Computed values

HSE06//r²SCAN+rVV10 predicts that the reaction Cl(g) → Cl(surface) on β-Si3N4(10-10) (clean starting surface, Cl(ads) surface density 1.5 nm⁻²) (1.32 nm² cell) (remark: not checked against measurements; a rebuilt layer, which a real surface needn't reach) has a mean reaction energy (from zero up to this coverage) of -4.32 eV.